Simulation summary

formula & case & functional & remark & result \\
\hline
Mo vacancy in a stack of amorphous Al2O3 between Mo(110) electrodes & 4.4 Å inside the electrode from interface 1, at a site bonded to 14 Mo, 8.9×10¹³ per cm² & LAK & one site in one model; only its sign was checked against measurements & electron barrier shift (positive for an increase in effective work function) 0.06 eV \\
F–Na pair (neutral atoms, isolated) & lowest electronic state found, relative to the separate atoms & scalar-relativistic PBE0 & not checked against measurements & E_int at R = 0.35 Å 719.9 eV; E_int at R = 0.4 Å 503.8 eV; E_int at R = 0.45 Å 359.1 eV; E_int at R = 0.5 Å 260.7 eV; E_int at R = 0.6 Å 145.4 eV; E_int at R = 0.7 Å 87.92 eV \\
(0001) surface of β-Si₃N₄ with NH₂ and NH coverages of 6.0 and 6.0 nm⁻² & C atom (in C9H24HfN3; bonded to 3 H and N; C-N 1.45 Å) of the adsorbed product of the step N-H* + Hf(NEtMe)4 → N-Hf(NEtMe)3* + HNEtMe, coverage 0.67 per nm² & HSE06 ΔSCF on r2SCAN+rVV10 geometries & not checked against measurements; the product may have lower forms & C 1s BE shift with respect to C attached to 3 H and one N in gas-phase tetrakis(ethylmethylamino)hafnium -1.25 eV \\
dehydrated a-SiO₂ surface carrying free OH groups (1.4 per nm²) alongside strained, exposed Si atoms & C atom (in C2F3O2; bonded to 2 O and C) of reacted CF3COOH (split into C2F3O2 (on Si) and H (on O)), coverage 0.69 per nm² & HSE06 ΔSCF on r2SCAN+rVV10 geometries & its lab check passed, but had no case like this; one small patch, and a learned potential made the glass; the surface is metastable, as it has a lower form; other products may be lower; less sure, as electrons probably drifted into a level that the hole pulls down & C 1s core-electron binding energy (CEBE) from the adsorbate-free substrate's vacuum level on a scale anchored to one measured line 296.03 eV \\
corundum (aluminium oxide) & Cu at the Al position (Cu_Al), charge -1, spin 1/2, about C1 symmetry, nucleus: Al with 6 O at 1.84 to 1.98 Å, 3.54 Å from the atom with the most spin & r2SCAN on HSE06 geometries & - & ²⁷Al quadrupolar coupling constant 2.25 MHz; N↑ − N↓ in the atom's Voronoi cell 0.002 electrons \\
the gas-phase dissociative ionization e⁻ + InCl2Br → InClBr⁺ + Cl + 2 e⁻ & - & ωB97M-V//ωB97X-D3(BJ) & not checked against measurements & Eth (thermochemical, 0 K) 11.61 eV \\
gas-phase ligand exchange Ir(acac)(CO)2 + Al(CH3)3 → Ir(CH3)(CO)2 + Al(acac)(CH3)2 & acac: acetylacetonate & transition-state theory with Eckart tunneling on r2SCAN-D4//ωB97X-D3(BJ) & not checked against measurements; overstated, as the saddle lies below the reactants & decadic logarithm of the reaction rate constant in cm³ per molecule per second at 100 °C in the high-pressure limit -14.9; decadic logarithm of the reaction rate constant in cm³ per molecule per second at 200 °C in the high-pressure limit -14.9; decadic logarithm of the reaction rate constant in cm³ per molecule per second at 300 °C in the high-pressure limit -14.9; decadic logarithm of the reaction rate constant in cm³ per molecule per second at 400 °C in the high-pressure limit -14.9 \\
H(ads) on bare p(2×2) Ge(100) with buckled Ge–Ge dimers & coverage 0.78 per nm² & rev-vdW-DF2//r2SCAN+rVV10 & the same calculation in r2SCAN+rVV10 missed its lab check & adsorption energy, defined as E(adsorbate/surface) − E(surface) − E(free adsorbate) -2.57 eV; energy of adsorption from half an isolated H₂ molecule -0.14 eV \\
a-In–Ga–Zn–O with cation ratio In:Ga:Zn = 1:3:6 & Zn atom (neighbours O at 1.97, 2.00, 2.03 and 2.08 Å; nearest metal Ga at 3.02 Å; 4.73 Å from the defect) at an O vacancy (charge +1; the missing O was bonded to 1 Ga and 3 Zn; nearest metals Zn at 1.7 Å, Zn at 1.9 Å, Zn at 2.2 Å, Zn at 2.9 Å and Ga at 2.9 Å) & HSE06 on r2SCAN geometries & not checked against measurements; a learned potential made the glass; the isotropic part lacks core polarization; this form is never the stable one in HSE06 & A_iso(⁶⁷Zn) 8.7 MHz; smallest-magnitude principal value of the ⁶⁷Zn hyperfine tensor 8.4 MHz; principal ⁶⁷Zn hyperfine coupling constant of intermediate magnitude 8.4 MHz; largest-magnitude principal value of the ⁶⁷Zn hyperfine tensor 9.2 MHz \\
Y₂O₃(111) (bixbyite, clean surface) & C atom (in C2H3O2; bonded to 3 H and C) of reacted acetic acid (split into C2H3O2 (on Y) and H (on O)), coverage 0.52 per nm² & r2SCAN+rVV10 & other products may be lower & carbon–hydrogen bond length 1.09 Å; carbon–carbon bond length 1.50 Å; height along the surface normal, measured from the adsorbate-free slab's topmost heavy atom 2.8 Å \\
the aqueous cleavage of the Al-N bond of Al(OH)2(H2O)-NHAl(OH)2(H2O) (a cluster model of AlN) by two HF & 3 further explicit waters, etchant at 1 mol/L, its parts already together, a path on which the metal first binds the new group & ωB97M-V/C-PCM//B3LYP-D4 & this method missed its lab check; no saddle was found, so a constrained structure stands in for it; includes the metal's uptake of water; the metal may hold too few waters; forms with a further bridge, which can be much lower, were left out & Gibbs energy ΔG of the Al–N bond-breaking transition state TS3 at 25 °C referenced to infinitely separated reactants -51.9 kJ mol⁻¹ \\
(-201) twin boundary in m-HfO₂ & - & r²SCAN & not checked against measurements & separation work 2.08 J m⁻² \\